First-principles data

We ran DFT (PBEsol) on the band of the O-H stretch of hydrogen-bonded OH bonded to Si (the 3rd highest in wavenumber of 3 such; one mode per cell) at the reacting site before the step O-H* + HfCl4 → O-HfCl3* + HCl on amorphous SiO2 surface model (OH coverage = 4.1 nm⁻²) (cell covering 1.5 square nanometres) (remark: one small patch, and a learned potential made the glass) and found that its average length of the bonds undergoing the stretching vibration is 0.993 Å. We ran transition-state theory on rev-vdW-DF2//r2SCAN+rVV10 on the reaction Hf(NEtMe)4 → HfC12H32N4(H)* (in which the surface's O-H bond parts, with what it took from the surface in brackets; Hf(NEtMe)4 = tetrakis(ethylmethylamido)hafnium) at a full inhibitor layer of acetylacetone (enol) (bound by Hacac + OH* → C5H7O2* + H2O; 3.3 per nm²) on amorphous HfO2 film surface with an areal OH density of 6.7/nm² (1.19 nm² supercell, gas pressure 10 Pa) (remark: not checked against measurements; a product has no bond to the surface, and might desorb; crowded by its periodic images; one patch of a glass that a learned potential made; the product can fall back, so it assumes a further step that takes 1 s; with estimated vibrations) and found that its log10(net TOF / s⁻¹) at 150 °C, without competing reactions is -29.2, its log10(net TOF / s⁻¹) at 250 °C, without competing reactions is -27.5 and its log10(net TOF / s⁻¹) at 350 °C, without competing reactions is -26.3. We ran r2SCAN meta-GGA on an O atom (neighbours Zn at 1.91 Å (which has 3 O), Zn at 1.93 Å (4 O), Zn at 2.07 Å (4 O), In at 2.24 Å (5 O); 2.7 Å from the defect) at an O vacancy (charge +1; the missing O was bonded to 2 In, 1 Ga and 1 Zn; nearest metals Ga at 1.9 Å, Zn at 2.0 Å, In at 2.2 Å, In at 2.3 Å and Ga at 3.7 Å) in amorphous InGaZnO4 generated with a cooling rate of 270 K/ps (remark: not checked against measurements; a learned potential made the glass; it may ionize in a larger cell; this form is never the stable one in HSE06) and found that its ¹⁷O isotropic hyperfine coupling constant is -67.9 MHz, its ¹⁷O hyperfine tensor eigenvalue closest to zero is -63.1 MHz, its principal ¹⁷O hyperfine coupling constant of intermediate magnitude is -63.6 MHz and its largest-magnitude principal value of the ¹⁷O hyperfine tensor is -77.1 MHz. When tetragonal LuPt2Si2 [I4/mmm] (structure optimized with r2SCAN) is calculated with LAK, the areal ballistic conductance for transport normal to the (001) plane is 0.717 ×10¹⁵ S/m², the areal ballistic conductance for transport normal to the (100) plane is 0.618 ×10¹⁵ S/m², the areal ballistic conductance for transport normal to the (110) plane is 0.603 ×10¹⁵ S/m², the areal ballistic conductance for transport normal to the (101) plane is 0.648 ×10¹⁵ S/m² and the areal ballistic conductance for transport normal to the (111) plane is 0.623 ×10¹⁵ S/m². We ran RPBE on the Cu adatom on fcc Cu(331) (larger simulation cell, 180 sites, ideal bulk termination) (remark: not checked against measurements) and found that its ΔE_f (bulk reference) is 0.24 eV. When Sn(NMe2)4 adsorbed on Mo(110), with half a layer of O in threefold hollows (2×1) (coverage 0.89 × 10¹⁴ cm⁻², molecular state) is calculated with r2SCAN+rVV10, the Q_Bader(adsorbate), net is 0.24 e and the work function change upon adsorption is -1.18 eV. When decomposition of adsorbed CHCHCHCHC to adsorbed CHCHCH and adsorbed CHC on Al/Ir-terminated IrAl(110) is calculated with rev-vdW-DF2 (remark: not checked against measurements), the reaction energy for separately adsorbed reactants and products is -0.07 eV. We ran RPBE on r2SCAN+rVV10 geometries on one Co atom on free-standing monolayer h-BN with a 21.8° tilt boundary of pentagons and heptagons, with N-N bonds (remark: not checked against measurements; the highest hop lies on one face, not in the crossing) and found that its top-to-bottom penetration barrier (E_b) from the as-landed adsorbed state is 1.06 eV and its activation energy for passing through the sheet from below, starting from the landing site is 2.50 eV. When the decomposition of *CHC to *CH and *C on N-modified Ru(0001) (N adatom coverage 3.9 nm⁻²) (1.02 nm² of surface per periodic cell) is calculated with rev-vdW-DF2 (remark: not checked against measurements; the layer rearranges into a higher form than its reference, and a lower one may exist; the search may have missed a lower arrangement of the layer), the reaction energy for separately adsorbed reactants and products is 0.33 eV. We ran PBE0-D3(BJ) on gaseous WF6(AsH3) and found that its R(W-F), central atom-ligand is 1.833 Å, its R(W-As), central atom-ligand is 4.603 Å, its intrinsic atomic orbital charge on the central W is 2.48 e and its QTAIM charge on the central W is 3.57 e. We ran r2SCAN+rVV10 on rescaled rev-vdW-DF2 geometries on Si in place of one N atom 4.8 Å below the N-terminated ε-TaN(10-11) surface (remark: the same calculation in rev-vdW-DF2 missed its lab check on pure metals) and found that its substitution energy (Si taken from solid Si, N returned to gaseous NH3 minus 3/2 H2) is 5.92 eV. We ran ωB97X-D3(BJ) on gaseous BH(NHMe)2 (name: bis(methylamino)borane) and found that its Hirshfeld charge q(B) is 0.14 e, its Hirshfeld partial charge on the terminal hydrogen bound to the central boron is -0.07 e and its Hirshfeld charge on each methylamido ligand is -0.03 e. When the CHNC(CH3)NC* + O* → CNC(CH3)NC* + OH* step on the (0001) surface of Co is calculated with harmonic transition-state theory on optB88-vdW//rev-vdW-DF2 (remark: the same calculation in rev-vdW-DF2 missed its lab check on barriers), the log10 k_fwd (s⁻¹ per site, unit coverages) at 200 °C is 3.2, the log10 k_fwd (s⁻¹ per site, unit coverages) at 300 °C is 5.2, the log10 k_fwd (s⁻¹ per site, unit coverages) at 400 °C is 6.5 and the log10(k_rev/s⁻¹) at 300 °C, per site at unit coverages is 1.9. We ran HSE06 ΔSCF on r2SCAN geometries on the (C_Si–V_Si) defect complex in elemental silicon (charge -2, atom: Si with 1 C at 1.86 Å and 3 Si at 2.37 to 2.41 Å, 1.9 Å from the defect) (remark: such values missed their lab check; the ground state's spin is unsure; one k-point can split like atoms by about 0.3 eV; the frozen core may make Si's shifts 10 to 20% too large) and found that its Si 2p binding energy shift with respect to the pristine bulk is -0.29 eV. When the reaction Hf(acac)* + F* + Sn(acac)2(g) → Hf(acac)2* + SnF(acac)(g) at the added Hf atom (originally bonded to 6 F) on (100) surface of HfF4 with one extra HfF4 unit (simulation cell with a 1.52 nm² cross-section parallel to the surface) is calculated with RPBE//r2SCAN+rVV10 (remark: not checked against measurements), the energy of reaction for ligand uptake is -0.19 eV. We ran scalar-relativistic r2SCAN on an isolated pair of neutral Be and P atoms (lowest electronic state found, positive if the P end is positive) and found that its μ at 0.07 Å separation is 3.69 D, its μ at 0.1 Å separation is 4.85 D, its μ at 0.125 Å separation is 4.98 D, its μ at 0.15 Å separation is 4.30 D, its μ at 0.2 Å separation is -1.52 D and its μ at 0.25 Å separation is -0.45 D. When gaseous V(OiPr)4 is calculated with ωB97M-V//PBE0-D3(BJ), the ground-state spin multiplicity is 2. When an ordered monolayer of the alcohol C18H38O (R-OH → RO* + ½ H2, R = octadecyl) on bare W(110) is calculated with r2SCAN+rVV10 on rev-vdW-DF2 geometries (remark: this kind of calculation missed its lab check), the most stable coverage by energy per molecule (among 3.54, 4.04 and 4.72) is 3.54 molecules/nm². When TaFeP [Pnma] (r2SCAN structure, axes b < a < c) is calculated with HSE06 + Boltzmann transport with a constant relaxation time (remark: the same calculation in r2SCAN missed its lab check on Hall coefficients for a constant mean free path), the ordinary R_H (B ∥ a, B → 0, 295 K) is -8.47 ×10⁻¹⁰ m³/C, the ordinary low-field Hall coefficient R_H for B ∥ b at 295 K (negative for electrons) is 5.38 ×10⁻¹⁰ m³/C, the ordinary part of the weak-field Hall coefficient at 295 K for H//c (R_H < 0 if electron-like) is -5.67 ×10⁻¹⁰ m³/C and the direction-averaged ordinary low-field Hall coefficient R_H at 295 K (negative for electrons) is -2.92 ×10⁻¹⁰ m³/C. We ran transition-state theory on r2SCAN+rVV10 on Mo(C6H6)2 adsorbed on a full inhibitor layer of acetylacetone (enol) (bound by Hacac + OH* → C5H7O2* + H2O; 3.6 per nm²), less one molecule per cell, on amorphous Al2O3 film surface with an areal OH density of 7.2/nm² (1.11 nm² supercell, gas pressure 10 Pa) (remark: not checked against measurements; a structure isn't fully relaxed; one patch of a glass that a learned potential made; the slab has a lower form; with estimated vibrations) and found that its log10 θ_eq of the intact molecule at 250 °C, neglecting reactions is -8.1. When Sr-doped m-ZrO2 (P21/c, 6.25% cation substitution, charge-compensating vacancies at 3.12% of O sites, dopants sequentially filling neighboring cation planes normal to the polar-phase b axis) (unstrained Zr30Sr2O62 supercell) is calculated with HSE06 hybrid DFT (remark: not checked against measurements), the shortest pseudocubic lattice parameter is 5.161 Å, the intermediate pseudo-cubic cell parameter is 5.230 Å and the longest pseudocubic axis is 5.338 Å. When intact adsorbed AlEt3 on β-Si3N4(0001) termination carrying 6.0 NH2 + 6.0 NH per nm² (coverage = 0.67/nm2) is calculated with r2SCAN on r2SCAN+rVV10 geometries, the adsorbate-induced vacuum level shift relative to the adsorbate-free surface is 1.04 eV. When the reaction AlBr2* + F* + SiBr4(g) → AlBr3* + SiFBr3(g) at a top Al atom (originally bonded to 5 F) on amorphous form of AlF3 (simulation cell with a 1.39 nm² cross-section parallel to the surface) is calculated with rev-vdW-DF2//r2SCAN+rVV10 (remark: not checked against measurements; a state may be metastable; one site of one small amorphous model), the energy of reaction for ligand uptake is 0.64 eV. We ran rev-vdW-DF2 on an anti-aligned van der Waals bilayer of PtSe2 with an AbC bottom layer and a CbA top layer (biaxial strain of +4%, stacking sequence read from the bottom up, capital letters denote anions) (remark: not checked against measurements; sensitive to the choice of valence shells) and found that its total energy relative to the AbC AcB stacking is 165.76 meV per unit cell and its spacing of the atomic planes bounding the van der Waals gap is 3.697 Å.